{"compound": "Ta3Zn2N", "space_group": "P4132, no. 213", "method": "HSE06", "remark": "doubtful: it includes the strain energy of another functional's geometry", "E_form [eV atom⁻¹]": -0.62}
{"compound": "MgTa2O6", "space_group": "P42/mnm", "system": "Cu substituting for Mg, 1 in 4", "method": "PBEsol+SOC", "total spin moment m_s of the cell [Bohr magnetons]": 1, "largest single-site spin moment (m_max) [Bohr magnetons]": 0.608, "largest orbital moment magnitude on any atom [Bohr magnetons]": 0.082}
{"compound": "IrNiSi4", "space_group": "R-3m", "system": "(11-20) surface, 7.8 Å film", "method": "PBEsol", "density of states N(E) averaged over approximately E_F ± 0.2 eV [states/eV per atom]": 0.403}
{"compound": "Y3Sc2InN6", "space_group": "Cmmm, no. 65", "method": "HSE06", "calculated electronic band gap [eV]": 1.46}
{"compound": "C11b Cr2Al", "space_group": "I4/mmm, no. 139", "system": "Rh_{Cr}, 1 in 18", "method": "HSE06", "remark": "doubtful: it includes the strain energy of another functional's geometry", "ΔE_sub [eV]": -2.20}
{"compound": "YSI", "space_group": "Pmmn", "system": "sheet, 2 layers", "method": "mTASK", "E_vac − E_VBM [eV]": 7.24}
{"compound": "Cr2O3 (chromium sesquioxide)", "space_group": "Immm, no. 71", "system": "(010)-oriented surface, 3.9 Å film", "method": "r²SCAN", "remark": "not the ground state", "mean distance to the closest neighbouring atom [Å]": 1.928, "geometric slab thickness excluding atomic radii [Å]": 2.184, "shortest interatomic distance [Å]": 1.899}
{"compound": "MgPbSn2Te4", "space_group": "P2/m, no. 10", "system": "Al_{Sn} (site 1 of 2), 1 in 8", "method": "r²SCAN", "lattice parameter along the a axis [Å]": 7.705, "cell length b [Å]": 4.455, "lattice parameter c [Å]": 7.726, "relative variation of the volume per atom [%]": -1.345}
{"compound": "In4PbGe3Te4", "space_group": "Pm", "method": "r²SCAN+D3(BJ)", "calculated electronic band gap [eV]": 0.00}
{"compound": "In4NP2As", "space_group": "Amm2, no. 38", "system": "V_{As}[0], 32-atom cell, from the pure elements", "method": "HSE06", "remark": "doubtful: it includes the strain energy of another functional's geometry", "ΔE_f [eV]": 1.44}
{"compound": "Ba2Cu2CoO2S2", "space_group": "I4/mmm, no. 139", "method": "PBEsol+DMFT", "largest long-lived d-shell local moment in the paramagnetic state [Bohr magnetons]": 2.692, "largest unscreened (instantaneous) d-shell local moment [Bohr magnetons]": 2.747}
{"compound": "Sc8C2O", "space_group": "C2/m, no. 12", "method": "SevenNet-0 (machine-learned potential)", "G_VRH [GPa]": 42.19, "E_Hill [GPa]": 112.1, "ν_VRH": 0.329, "longitudinal sound velocity v_l (polycrystalline) [km s⁻¹]": 7.012, "v_t (polycrystal) [km s⁻¹]": 3.542, "θ_D from elastic constants [K]": 451.6}
{"compound": "SrYAuSe3", "space_group": "P21/m, no. 11", "system": "(010)-oriented surface, 4.1 Å film", "method": "GAM", "E_vac − E_CBM [eV]": 3.55}
{"compound": "NbVCo2", "space_group": "P4/mmm, no. 123", "system": "Fe_{Co}, 1 in 16", "method": "MACE-MPA-0 (machine-learned potential)", "ΔE_sub [eV]": -0.03}
{"compound": "MgCd2Se3", "space_group": "P-3m1, no. 164", "system": "(10-10)-oriented surface, 13.7 Å film", "method": "PBEsol", "E_vac − E_CBM [eV]": 5.46}
{"compound": "CsGdSe2", "space_group": "R-3m", "method": "PBEsol", "net magnetic moment μ [μB per atom]": 1.75}